First-principles data

AM05 run on ordered Ta0.5Nb0.5WC2 [P3m1] finished: electronic density of states near the Fermi level (within about 0.4 eV) = 0.355 states/eV per atom
PBEsol run on Hf3TiC2N2 [R3m], neutral Hf vacancy (site 3 of 3), 32-atom cell finished: electronic density of states near the Fermi level (within about 0.4 eV) = 0.180 states/eV per atom
PBEsol run on Ti2Nb2CN3 [I4/mmm], Ta_Nb defect, 1 in 8 finished: electronic density of states near the Fermi level (within about 0.4 eV) = 0.430 states/eV per atom
PBE run on AuCuSn8 [C222], Li_Cu defect, 1 in 4 finished: electronic density of states near the Fermi level (within about 0.4 eV) = 0.417 states/eV per atom
GFN1-xTB (tight binding) run on NbWS4 [P-3m1] finished: electronic density of states near the Fermi level (within about 0.4 eV) = 0.490 states/eV per atom
AM05 run on NiSi2 [Fm-3m], Fe substituting for Ni, 1 in 16 (remark: doubtful) finished: electronic density of states near the Fermi level (within about 0.4 eV) = 0.292 states/eV per atom
r2SCAN run on Ti2HfCN2 [Imm2], V_N^{0} defect (site 1 of 2), 30-atom cell finished: electronic density of states near the Fermi level (within about 0.4 eV) = 0.333 states/eV per atom
PBE run on WB4 (tungsten tetraboride) [Immm], Mo_W defect, under +1.5% of biaxial strain in the (001) plane, 1 in 6 finished: electronic density of states near the Fermi level (within about 0.4 eV) = 0.107 states/eV per atom
PW91 run on Ag2ZnSnO4 [P-3m1] (remark: doubtful: the average over energy may be far from the value at the Fermi level itself, and can even change the other way) finished: electronic density of states near the Fermi level (within about 0.4 eV) = 0.426 states/eV per atom
optB88-vdW run on 6R-tantalum disulphide [R3m], Br_S defect (site 4 of 4), 1 in 16 finished: electronic density of states near the Fermi level (within about 0.4 eV) = 0.435 states/eV per atom
PBE run on MgPd5P [P4/mmm], Cd_Mg defect, 1 in 4 finished: electronic density of states near the Fermi level (within about 0.4 eV) = 0.327 states/eV per atom
r2SCAN run on ordered PtGe0.5Si0.5 [Pm], Au_Pt defect (site 2 of 8), 1 in 16 finished: electronic density of states near the Fermi level (within about 0.4 eV) = 0.261 states/eV per atom
PW91 run on AgAlTe2 (silver aluminum ditelluride) [Pm], Cd_Ag defect (site 3 of 4), 12.5% Cd finished: electronic density of states near the Fermi level (within about 0.4 eV) = 0.464 states/eV per atom
r2SCAN run on LaRhSi3 [I4mm], Sb_Si defect (5-fold site), 1 in 15 (remark: doubtful: the average over energy may be far from the value at the Fermi level itself, and can even change the other way) finished: electronic density of states near the Fermi level (within about 0.4 eV) = 0.322 states/eV per atom
r2SCAN run on Ti2IrPtSi4 [Pm], Zr_Ti defect (site 2 of 2), 1 in 8 finished: electronic density of states near the Fermi level (within about 0.4 eV) = 0.401 states/eV per atom
LDA run on ThCr2Si2-type BaCo2As2 [I4/mmm] finished: electronic density of states near the Fermi level (within about 0.4 eV) = 0.895 states/eV per atom, electron spin polarization in an energy window around E_F = 6.82 %, maximum site-projected spin moment = 0.253 Bohr magnetons
PBE run on WTi4C5 [R-3m] finished: electronic density of states near the Fermi level (within about 0.4 eV) = 0.250 states/eV per atom
PBEsol run on fluorite-type cobalt disilicide finished: electronic density of states near the Fermi level (within about 0.4 eV) = 0.362 states/eV per atom
r2SCAN+rVV10 run on Ag3Al4 [I4/mmm] finished: electronic density of states near the Fermi level (within about 0.4 eV) = 0.287 states/eV per atom
r2SCAN run on NbWSi4 [C2/m], Ga_Si defect (next to 2 Nb, 5 Si and 3 W), 8.33% Ga finished: electronic density of states near the Fermi level (within about 0.4 eV) = 0.277 states/eV per atom
TPSS run on HfNbC2 [P4/mmm], Ta_Hf defect, 1 in 8 finished: electronic density of states near the Fermi level (within about 0.4 eV) = 0.290 states/eV per atom
r2SCAN run on tr3-calcium disilicide (remark: doubtful: the average over energy may be far from the value at the Fermi level itself, and can even change the other way) finished: electronic density of states near the Fermi level (within about 0.4 eV) = 0.169 states/eV per atom
LDA run on rock-salt zirconium(III) nitride [Fm-3m], V_N^{0} defect, 54-atom cell finished: electronic density of states near the Fermi level (within about 0.4 eV) = 0.340 states/eV per atom
PBEsol run on LaIn3 [Pm-3m], La_In^{0} defect, 32-atom cell finished: electronic density of states near the Fermi level (within about 0.4 eV) = 0.517 states/eV per atom